Crystal & System & Functional & Remark & C 1s binding energy shift relative to C bonded to 3 H and one N in gas-phase TDMAH [eV] \\
\hline
OH/H-terminated GaAs(110) (one OH on each top-layer Ga, one H on each top-layer As) & C atom (in C6H18HfN3; bonded to 3 H and N; one of 6 alike) of the adsorbed product of the step O-H* + Hf(NMe2)4 → O-Hf(NMe2)3* + HNMe2, at a coverage of 0.74/nm² & HSE06 ΔSCF on r2SCAN+rVV10 geometries & not checked against measurements; the surface is metastable, as it has a lower form; the product may have lower forms & -0.88 \\